Br1 F3 Rb4 in No. 47 by r²SCAN => energy of formation -2.60 eV/atom
Co2 Mg1 in No. 227 by SCAN+rVV10 => energy of formation -0.02 eV/atom
Hf1 Nb1 S2 Te2 in No. 156 by SevenNet-0 (machine-learned potential) (remark: doubtful: it includes the strain energy of another functional's geometry) => energy of formation -0.95 eV/atom
C5H9F4Hg2NO2 in No. 1 by GAM (remark: doubtful: it includes the strain energy of another functional's geometry) => energy of formation -0.70 eV/atom
Au9 Cu1 Zn2 in No. 65 by r²SCAN => energy of formation -0.10 eV/atom
MgCd2Zn3S6 in P3m1, P3m1 order with 7% unlike pairs by GGA-PBEsol => energy of formation -0.82 eV/atom
Ga1 Pd1 Zr6 in No. 200 by TM => energy of formation -0.32 eV/atom
Ge1 Se3 Sn2 Te1 in No. 1, ordering with P1 symmetry, 46% of pairs unlike by BEEF-vdW (remark: doubtful: it includes the strain energy of another functional's geometry) => energy of formation -0.24 eV/atom
Al5As4Sb in Imm2 by PET-MAD-S 1.6 (machine-learned potential) => energy of formation -0.53 eV/atom
Cd1 Pb1 S1 Se1 in No. 10 by OFR2 (remark: doubtful: it includes the strain energy of another functional's geometry) => energy of formation -0.57 eV/atom
Co1 Cu1 in No. 51 by SevenNet-l3i5 (machine-learned potential) => energy of formation 0.12 eV/atom
Br1 C1 N1 in No. 59 by PBEsol+D3(BJ)-ATM => energy of formation 0.41 eV/atom; vs lab value: formation enthalpy 33.58 kcal/mol, or 0.4854 eV/atom (298 K)
Ca3 Pb1 Se4 in No. 74 by TM (remark: doubtful: it includes the strain energy of another functional's geometry) => energy of formation -1.70 eV/atom
As1 Au2 Ga1 Se4 in No. 82 by GGA-PBEsol => energy of formation -0.05 eV/atom
Ca1 S1 Sc1 Se1 in No. 160 by MS2 (remark: doubtful: it includes the strain energy of another functional's geometry) => energy of formation -1.99 eV/atom
Au1 Br6 Cu1 in No. 147 by PET-OMAD-S (machine-learned potential) => energy of formation -0.22 eV/atom
As2 Au2 Ba1 Pb1 in No. 164 by LDA (remark: doubtful: it includes the strain energy of another functional's geometry) => energy of formation -0.49 eV/atom
Au2 Nb3 in No. 139 by HSE (remark: doubtful: it includes the strain energy of another functional's geometry) => energy of formation -0.18 eV/atom
Au1 Ga2 La1 Rh1 in No. 129 by r²SCAN => energy of formation -0.79 eV/atom
Ag1 Co1 Cu6 in No. 10 by GGA-PBEsol => energy of formation 0.14 eV/atom
Ba1 Hf2 O6 Pb1 in No. 225 by LDA => energy of formation -3.37 eV/atom
PbZnSe2 in P4/mmm by r²SCAN => energy of formation -0.42 eV/atom
LaRu2Si in Cmcm by PET-MAD-S 1.6 (machine-learned potential) => energy of formation -0.63 eV/atom
Ga1 Mg1 Zn1 in No. 194 by r²SCAN+SOC => energy of formation -0.11 eV/atom
O8 P2 Pb3 in No. 12 by TM (remark: doubtful: it includes the strain energy of another functional's geometry) => energy of formation -1.99 eV/atom; vs lab value: O8 P2 Pb3 (C2/c): formation enthalpy -620.3 kcal/mol, or -2.069 eV/atom (single crystal, 298 K)
Al2 Cu6 Ir1 Ni3 in No. 156 by r²SCAN => energy of formation -0.12 eV/atom
Re1 S3 Se1 Sn1 in No. 12 by rev-vdW-DF2 => energy of formation -0.28 eV/atom
MnFe4Co4Ni in P4mm by OFR2 (remark: doubtful: it includes the strain energy of another functional's geometry) => energy of formation 0.05 eV/atom
Hf2FeCo2 in Immm by SevenNet-l3i5 (machine-learned potential) => energy of formation -0.37 eV/atom
Cl4 H2 Sn2 in No. 14 by LDA => energy of formation -0.80 eV/atom
Nb1 O4 Rb3 in No. 121 by LDA (remark: doubtful: it includes the strain energy of another functional's geometry) => energy of formation -2.39 eV/atom
Bi2 Mg1 Pb1 in No. 123 by r²SCAN => energy of formation 0.01 eV/atom